| Crystal | Symmetry | System | Theory | Remark | Result |
|---|---|---|---|---|---|
| PbSn2ZnTe4 | C2/m, No. 12 | - | DFT (PBEsol) | without LO-TO splitting | ω_max(Γ) 124 cm⁻¹ |
| NaAlSnS4 | I-4 | - | DFT (PBEsol) | - | bulk modulus K 21 GPa |
| kesterite Cu2ZnGeTe4 | - | -2% strain applied along the [100] axis | r2SCAN+D3(BJ)-ATM | - | atomic volume 26.6 Å^3/atom |
| MgHfN2 | I41/amd, No. 141 | - | r2SCAN meta-GGA | - | lattice parameter a 4.418 angstrom; cell parameter along the c axis 9.143 angstrom; crystal density 8.589 g/cm³; mean nearest-neighbour distance 2.197 angstrom |
| PdMg5 | P-62m, No. 189 | - | BEEF-vdW | - | formation enthalpy -0.23 eV per atom |
| La2PdSi3 | Pmm2, No. 25 | (001) plane strained biaxially by +1% | r2SCAN meta-GGA | - | DOS within ~0.2 eV of EF 0.382 states/eV per atom; strain energy 2.307 meV/atom; average in-plane stress (σxx + σyy)/2 (tensile > 0) 1.658 GPa |
| Ba2Zn2BiSbF2 | P4mm, No. 99 | - | PET-MAD-S 1.6 (machine-learned potential) | - | lowest optical phonon frequency at Γ (imaginary shown as negative) 49.26 cm⁻¹ |
| MgPtP | P-6m2, No. 187 | - | HSE06 hybrid DFT | - | calculated bandgap 0.00 eV |
| Ba2TcH7 | Cm, No. 8 | under +4.5% shear between [001] and [010] | r2SCAN meta-GGA | - | strain energy 0.819 meV/atom; shear stress 0.408 GPa |
| Fe5W3 | R32, No. 155 | - | DFT (PBEsol) | - | speed of sound (shear waves, polycrystal) 2.840 km s⁻¹; Debye temperature from elastic constants 407.5 K |
| SrZn2Al2 | I4/mmm, No. 139 | - | r2SCAN+rVV10 | - | atomic volume 20.1 Å^3/atom |
| LiScAuAl | F-43m, No. 216 | - | DFT (PBEsol) | - | harmonic average of the effective mass of holes over crystal directions 0.426 m₀; G_VRH 62.72 GPa; modulus of elasticity (Hill average) 155.5 GPa; elastic constant C11 148.2 GPa; elastic constant C12 75.45 GPa |